{"compound": "otherwise unpassivated Si(001)-(2×1)", "system": "reaction F* + H* → HF(g) (recombinative desorption) at neighbouring atoms of two dimers in one row (Ge-F and Ge-H), surface cell area 2.36 nm²", "method": "HSE06-D3(BJ)//r2SCAN+rVV10", "remark": "not checked against measurements; a state with two lone dangling bonds may have a lower, spin-polarized form", "E_rxn to fully separated products [eV]": 1.30, "energy of reaction to the adsorbed products (desorption not included) [eV]": 1.02, "desorption energy of the gaseous product [eV]": 0.28}
{"compound": "a 3-atom Cu cluster on β-Si3N4(10-10) with 4.5 NH2 and 4.5 NH per nm²", "system": "unreacted with the surface", "method": "PBEsol", "remark": "the same calculation in r2SCAN+rVV10 missed its lab check; may include a change of the surface itself", "energy of the heaped or upright form less the flat-lying form [eV]": -0.12}
{"compound": "substitutional La on the Hf site at the 90° head-to-tail (011) domain wall of orthorhombic Pca2_1 Hf0.5Zr0.5O2", "system": "a twin that exchanges b and c, by the operation (a,c,b), cations ordered in planes that alternate along a, charge -1, defect at (0, 0, 0) of the non-polar parent's cell, one defect per 75 Å² of wall, wall moving with oxygen staying in its cation tetrahedron", "method": "LDA on r2SCAN+rVV10 geometries", "remark": "not checked against measurements; the periodic cell distorts the wall's potential step; the wall slides freely from some places; uncorrected for its images' field, which can attract the wall", "largest overall uphill energy for the domain wall to get past the defect, easier of the two directions [eV]": 0.302, "overall energy barrier for the domain wall to pass the defect, harder direction [eV]": 0.500}
{"compound": "amorphous InGaZnO4 of low density (5.53 g/cm³)", "system": "Zn atom (bonded to 4 O; 3.51 Å from the defect) at interstitial H (charge -1; as H on metal; nearest metals In at 1.9 Å, In at 2.0 Å, Zn at 2.2 Å, Ga at 3.2 Å and Zn at 3.3 Å)", "method": "LAK on r2SCAN geometries", "remark": "such values missed their lab check; a learned potential made the glass; usually not the lowest form at this charge", "⁶⁷Zn NMR quadrupolar coupling parameter C_Q [MHz]": 14.3}
{"compound": "a free-standing (010) film of 6 cation layers cut from monoclinic (P21/c) HfO2", "system": "with 2 × (O replaced by 2 F) on each face per 26 Å² cell", "method": "r2SCAN on r2SCAN+rVV10 geometries", "remark": "not checked against measurements", "surface energy σ (mean of both faces, relative to the crystal and free HF and H2O at 0 K) [J/m^2]": -1.20, "energy with respect to the bulk monoclinic (P21/c) phase and isolated HF and H2O molecules at 0 K [meV per cation]": -328.8, "E(products) − E(reactants) per O replaced by 2 F when the clean slab reacts with HF and liberates H2O [eV]": -2.272, "magnitude of the vacuum-level offset between the two faces [eV]": 0.00}
{"compound": "a single Ru adatom on Pt(100)", "method": "transition-state theory on r2SCAN+rVV10", "remark": "this method missed its lab check on barriers; the prefactor is assumed, and may be tenfold off", "single-path rate of place exchange between adatom and surface atom at 25 °C [s⁻¹]": 590000, "single-path rate of place exchange between adatom and surface atom at 100 °C [s⁻¹]": 1.3e+07, "single-path rate of place exchange between adatom and surface atom at 250 °C [s⁻¹]": 4.6e+08, "single-path rate of place exchange between adatom and surface atom at 400 °C [s⁻¹]": 3.3e+09}
{"compound": "gas-phase dissociation Hf(NEtMe) → Hf + NEtMe", "method": "ωB97M-V//ωB97X-D3(BJ)", "remark": "not checked against measurements; an atom's spin-orbit lowering may be too small", "D_0 [eV]": 3.83}
{"compound": "gas-phase ion-pair formation e⁻ + GeH2(CF3) → GeH2⁺ (as loosely held pieces) + CF3⁻ + e⁻", "method": "ωB97M-V//ωB97X-D3(BJ)", "remark": "not checked against measurements", "reaction threshold energy from thermochemistry at 0 K [eV]": 8.98}
{"compound": "elementary step SiHI3* → SiHI2* + I* over the silicon-terminated (021) facet of C49-phase TiSi2 (axis convention a < c < b)", "method": "RPBE//rev-vdW-DF2", "remark": "the saddle is mainly another motion than the bond's breaking; the reactant is unbound in this method, so this means little", "activation energy from the adsorbed reactant [eV]": 0.23}
{"compound": "amorphous Al2O3", "system": "one H2O molecule, at one cell's bottleneck, centred 1.7 Å from the nearest atom of the undisturbed glass, closest contact H to O 1.87 Å", "method": "r2SCAN on r2SCAN+rVV10 geometries", "remark": "not checked against measurements; a learned potential made the glass; for the intact gas, which may also react with the glass; the gas reacts beyond the saddle; a lower path may be missing", "energy barrier for permeation from the gas phase to the highest saddle point on the most favourable path through the glass [eV]": 2.24, "percolation barrier for diffusion through the glass, measured from the deepest site [eV]": 3.21}
{"compound": "gaseous LaCl(NCO)", "system": "name: chloro(isocyanato)lanthanum", "method": "ωB97M-V//ωB97X-D3(BJ)", "remark": "not checked against measurements", "adiabatic ionization potential [eV]": 5.72}
{"compound": "tantalum nitride Ta2N", "space_group": "P-31m, #162", "system": "H trapped at a vacancy of Ta, 3 Ta and 1 N around the hydrogen atom", "method": "r2SCAN+rVV10 on rescaled r2SCAN geometries", "remark": "not checked against measurements", "vacancy trapping energy of interstitial hydrogen neglecting zero-point energy (positive when trapping is favorable) [eV]": 0.73, "E_b(H–vacancy) for interstitial H (positive = bound, incl. r²SCAN ZPE) [eV]": 0.66}
{"compound": "one Mo atom on free-standing monolayer 1H-MoS2 with two S vacancies, one in each face and as close as they can be", "method": "HSE06+rVV10 on r2SCAN+rVV10 geometries", "remark": "the same calculation in r2SCAN+rVV10 missed its lab check", "binding energy at the global-minimum site with respect to the free atom, positive if bound [eV]": 3.79, "transition-state energy for penetration relative to the free atom [eV]": -1.17, "ΔE_min (ref. adatom on pristine sheet) [eV]": -2.58, "energy difference between the penetration transition state and an adatom on the pristine sheet, positive if the transition state is higher [eV]": 0.04}
{"compound": "amorphous indium gallium zinc oxide with an atomic ratio of In:Ga:Zn = 2:3:1", "system": "O atom (bonded to 3 Ga and 1 Zn at 1.91 to 2.11 Å), pristine structure from quench run 1", "method": "r2SCAN", "remark": "such values missed their lab check; a learned potential made the glass", "oxygen-17 quadrupolar coupling C_Q [MHz]": 2.38, "asymmetry parameter of the nuclear quadrupole interaction": 0.80}
{"compound": "gallium phosphide GaP", "space_group": "F-43m, #216", "system": "Zr on Ga's site at the intrinsic stacking fault on (111), q = +1, with respect to the same defect in the bulk on the polar fault's low-energy side", "method": "r2SCAN (VASP)", "remark": "not checked against measurements; uncertain by about 0.005 eV from the potential step across the fault", "site energy at 0.4 Å from the fault center toward the cation face (hexagonal stacking) [eV]": -0.151, "site energy at 2.8 Å from the fault center toward the anion face (hexagonal stacking) [eV]": -0.079, "site energy ΔE in a cubic stacking environment, 3.6 Å from the centre of the planar defect towards the cation-terminated face [eV]": -0.086, "relative energy of the site in a cubic-stacked layer 5.9 Å from the fault centre towards the anion-terminated face [eV]": -0.003, "site energy ΔE in a cubic stacking environment, 9.9 Å from the centre of the planar defect towards the cation-terminated face [eV]": 0.002}
{"compound": "gas-phase adduct of Ni(CO)3 with H2O preceding oxidative addition to form NiH(OH)(CO)3", "system": "spin singlet", "method": "ωB97X-D3(BJ)", "relative entropy at 298 K and 1 bar (vs. separated reactants) [J/(mol K)]": -112.9, "sum of Hirshfeld atomic charges Σq over the fragment from reactant 1 [e]": -0.16}
{"compound": "Mo(110)-(2×1)-O (θ = 1/2, 3-fold hollow sites)", "system": "Cl atom (bonded to Ta; Cl-Ta 2.26 Å; one of 2 alike) of intact adsorbed TaCl5, adsorbed at a surface density of 0.89 × 10¹⁴ per cm²", "method": "r2SCAN ΔSCF on r2SCAN+rVV10 geometries", "remark": "its lab check passed, but had no case like this; at best metastable, as a reacted form is lower", "Cl 2p3/2 XPS peak position on a Fermi-referenced binding-energy scale calibrated with one measured line [eV]": 198.91}
{"compound": "pristine Cu(111)", "system": "ordered monolayer of the phosphonic acid C8H19O3P (R-PO(OH)2 → RPO3H* + ½ H2, R = octyl), areal density 4.55 nm⁻², 1-molecule supercell", "method": "optB88-vdW on rev-vdW-DF2 geometries", "remark": "not checked against measurements", "ΔE_rxn per molecule (vs uncoated surface + gas, negative if favourable) [eV]": -2.31}
{"compound": "bare NiAl(110) surface", "system": "surface Ni atom (bonded to 6 Al and 4 Ni, and to Mo of the adsorbate; 0.2 Å below the adsorbate-free surface's top heavy atom) beside intact adsorbed MoOCl4, adsorbed at a surface density of 1.08 × 10¹⁴ per cm²", "method": "r2SCAN on r2SCAN+rVV10 geometries", "remark": "may be in another magnetic state; at best metastable, as a reacted form is lower", "ground-state q_Bader(Ni) [e]": -1.91, "net Bader charge of the core-ionized nickel atom, core-hole charge included [e]": -1.20}
{"compound": "SiH4 adsorbed on Co(0001) precovered with 1 ML H in fcc hollows", "system": "not dissociated, surface concentration 1.19E14 cm-2", "method": "r2SCAN+rVV10", "closest-contact distance between adsorbate Si and surface H atoms not bonded to each other [angstrom]": 3.03, "largest change in silicon-hydrogen bond length on adsorption [angstrom]": 0.002}
{"compound": "the gas-phase reaction Al(N(CH3)2)(C2H5)2 → Al(N(CH3)2)(C2H5)(CH2) + CH3", "method": "CCSD(T)//PBE0-D3(BJ)", "remark": "not checked against measurements", "heat of reaction, ΔH, at 298 K [kJ mol⁻¹]": 336.6}
{"compound": "amorphous indium gallium zinc oxide with an atomic ratio of In:Ga:Zn = 1:3:6", "system": "Ga atom (bonded to 4 O at 1.80 to 1.89 Å) (the higher in coupling of 2 such), pristine structure from quench run 2", "method": "r2SCAN", "remark": "such values missed their lab check; a learned potential made the glass", "⁷¹Ga quadrupole coupling constant (C_Q) [MHz]": 22.7, "asymmetry parameter of the nuclear quadrupole interaction": 0.66}
{"compound": "β-Ga2O3", "space_group": "C2/m", "system": "As on O's site, in its lowest form at each charge", "method": "DD-r2SCAN", "remark": "its two charges lie on unlike sites or axes; not checked against measurements", "(+/-) transition level above the valence band [eV]": 3.77, "pressure coefficient of ε(+1/-1) − E_V [meV/GPa]": 2, "pressure coefficient of the energy separation from the (+1/-1) level up to the CBM [meV/GPa]": 42}
{"compound": "third transition state for H3PO4-assisted hydrolysis of the Si–N bond in the silicon nitride cluster model Si(OH)3-NHSiH3 in aqueous solution", "system": "3 further explicit waters, etchant at 1 mol/L, associative path; at this point: Si-N breaks", "method": "ωB97M-V/SMD//B3LYP-D4", "bond order (Wiberg) of the Si–N linkage to the departing fragment": 0.14, "intrinsic atomic orbital (IAO) charge on the Si center [e]": 1.92, "intrinsic atomic orbital (IAO) charge of the departing nitrogen [e]": -0.99}
{"compound": "rutile (TiO2)", "system": "fluorine at the oxygen position (F(O)), charge 0, spin 1/2, about Cs symmetry, nucleus: Ti with 6 O at 1.91 to 2.03 Å, 3.54 Å from the atom with the most spin", "method": "PBEsol on HSE06 geometries", "remark": "hardly checked against measurements for such a metal; much of the isotropic part may be the PAW potential's error; the orbital term is left out, and may be large", "isotropic part of the ⁴⁷Ti hyperfine tensor [MHz]": -1.41}
{"compound": "amorphous indium zinc oxide with an atomic In:Zn ratio of 2:1", "system": "O atom (bonded to 3 In and 1 Zn; 3.58 Å from the defect) at an O vacancy (charge +2; the missing O was bonded to 3 In; nearest metals In at 2.1 Å, In at 2.6 Å, In at 3.4 Å, In at 3.5 Å and In at 3.5 Å)", "method": "r2SCAN", "remark": "such values missed their lab check; a learned potential made the glass", "oxygen-17 quadrupolar coupling C_Q [MHz]": 4.86, "asymmetry parameter of the nuclear quadrupole interaction": 0.50}
{"compound": "α-quartz SiO2", "space_group": "P3221", "system": "Os on Si's site, net spin 3 μB at charge -1 and 2 μB at charge -2, in a metastable form at charge -2", "method": "DD-r2SCAN + one-dimensional multiphonon theory with HSE06 coupling", "remark": "the repulsion is overstated; depends on where the coupling is taken; such values missed their lab check badly, and real capture can be far faster", "electron capture cross-section σ_n at 300 K via direct multiphonon emission, defect charge q = -1 before capture [cm²]": 1.8e-20}
{"compound": "Pca2₁ HfO2 with 6.25% Lu on cation sites, compensated by vacancies on 1.56% of O sites", "system": "stress-free, one Hf30Lu2O63 SQS, monodomain, 1 = long axis, 3 = polarization direction with fluorite as the nonpolar reference", "method": "r2SCAN+rVV10", "remark": "not checked against measurements", "piezoelectric strain constant d33 [pm/V]": -2.0, "piezoelectric strain constant d31 [pm/V]": -2.0, "piezoelectric strain constant d32 [pm/V]": -1.9, "piezoelectric strain constant d15 [pm/V]": -2.1, "piezoelectric strain constant d24 [pm/V]": 6.6, "d33,f (clamped film, along c) [pm/V]": -3.21}
{"compound": "slab model of the monoclinic ZrO2 (-101) surface (P21/c, free-standing, 8 cation layers)", "system": "-3% in-plane biaxial strain, unpassivated", "method": "r2SCAN+rVV10", "remark": "not checked against measurements", "ECoN in cation layer 1 from the surface (mean of both sides)": 5.3, "ECoN in cation layer 2 from the surface (mean of both sides)": 6.9, "ECoN in cation layer 3 from the surface (mean of both sides)": 6.7, "ECoN in cation layer 4 from the surface (mean of both sides)": 6.8}
{"compound": "gaseous Ru(CO)2(PH3)", "system": "name: dicarbonyl(phosphine)ruthenium", "method": "binary-encounter-Bethe (BEB) theory on Hartree-Fock orbitals with an ωB97M-V threshold", "remark": "not checked against measurements; Hartree-Fock's electronic state may differ from DFT's", "maximum total electron-impact ionization cross section [Å²]": 16.2, "electron energy at the ionization cross section maximum [eV]": 78}
{"compound": "a 5-layer stack of WSe2 in AbA BaB CbC BaB AbA stacking", "system": "sites lettered from the bottom, anions in capitals", "method": "LDA", "remark": "not checked against measurements; the LDA lacks long-range dispersion", "interlayer binding energy per interface [meV Å⁻²]": 12.94}
{"compound": "gas-phase dissociative ionization e⁻ + BMe2(SMe) → BMe2 + SMe⁺ + 2 e⁻", "method": "B2GP-PLYP-D3(BJ)//ωB97X-D3(BJ)", "remark": "not checked against measurements", "reaction threshold energy from thermochemistry at 0 K [eV]": 13.62}